When triclinic Ba3Al3N5 (P-1) is calculated with DFT (r2SCAN), the avg. Bader vol. (Ba) is 24.0 Å^3, the avg. Bader vol. (Al) is 4.2 Å^3 and the avg. Bader vol. (N) is 18.8 Å^3.